Compound; Case; Method; Remark; Result
gaseous SiClBr2I; name: dibromochloroiodosilane; G0W0@ωB97X-D3(BJ)//ωB97X-D3(BJ); not checked against measurements; "BE of occupied level 10 (levels counted from the highest, degeneracies grouped) 21.9 eV; BE of occupied level 11 (levels counted from the highest, degeneracies grouped) 24.9 eV; BE of occupied level 12 (levels counted from the highest, degeneracies grouped) 26.3 eV"
gaseous BMe2(SiMe3); name: dimethyl(trimethylsilyl)borane; G0W0@ωB97X-D3(BJ)//ωB97X-D3(BJ); not checked against measurements; "BE of occupied level 10 (levels counted from the highest, degeneracies grouped) 21.9 eV; BE of occupied level 11 (levels counted from the highest, degeneracies grouped) 22.8 eV"